Computed values

* PtGa2 on InGaP2(001): r2SCAN specific interfacial energy 0.547 J m-2
* NbB2/AlSb (110) Schottky contact: r2SCAN specific interfacial energy 1.10 J m-2
* Ag/AlP (110) Schottky contact: r2SCAN specific interfacial energy 1.07 J m-2
* YSi/Ge (100) Schottky contact: r2SCAN specific interfacial energy -0.0648 J m-2
* Ta/BeTe (110) Schottky contact: r2SCAN specific interfacial energy 0.611 J m-2
* Ru/ZnS (110) Schottky contact: r2SCAN specific interfacial energy 1.86 J m-2
* YAs/ZnS (110) Schottky contact: r2SCAN specific interfacial energy 0.111 J m-2
* ErSb on SiGe(001): r2SCAN specific interfacial energy 1.07 J m-2
* WGe2/SiGe (110) Schottky contact: r2SCAN specific interfacial energy 1.06 J m-2
* NbB2/GaAs (110) Schottky contact: r2SCAN specific interfacial energy 1.20 J m-2
* Ta/CdSe (10-10) Schottky contact: r2SCAN specific interfacial energy 0.294 J m-2
* Ir2Si on Si(001): r2SCAN specific interfacial energy 0.0640 J m-2